formula	symmetry	case	functional	shear modulus μ [GPa]	Young's modulus of elasticity [GPa]
TiVNiAl7	I4/mmm	no spin	r2SCAN meta-GGA	97	233
LaRu4AlGe3	I4mm	-	r2SCAN meta-GGA	77.1	199
orthorhombic ZrIrP	Pnma, #62	-	DFT (PBE)	104	269
Tl3BO3	P63/m	-	r2SCAN+rVV10	14	36
monoclinic CoRhGe2	P2_1/m, #11	treated as non-magnetic	r2SCAN meta-GGA	66	176
CrVO4-type TiPO4	Cmcm	-	r2SCAN+U	66	165
rhombohedral Mg2Cu3Al	R-3m, #166	-	r2SCAN meta-GGA	65	161
rhombohedral ordered Na0.25Li0.75F	R-3m, #166	-	r2SCAN meta-GGA	45.6	112
rhombohedral Ta3Co7B2	R-3m, #166	-	DFT (PBE)	115.8	303
monoclinic Hg3O2	P2_1/c, #14	-	r2SCAN+rVV10	11.9	32.6
tetragonal V2CrB2	P4/mbm, #127	-	r2SCAN meta-GGA	231	536
hexagonal CaNb2B6	P6/mmm, #191	-	DFT (PBE)	187.3	433
orthorhombic LiInS2	-	-	r2SCAN meta-GGA	17.7	46
tetragonal ZrNi2Si3	I4/mmm, #139	-	r2SCAN meta-GGA	104	260
hexagonal Nb2AsN	P6_3/mmc, #194	-	DFT (PBE)	77	206
scheelite-type UGeO4	-	-	r2SCAN+U	73	194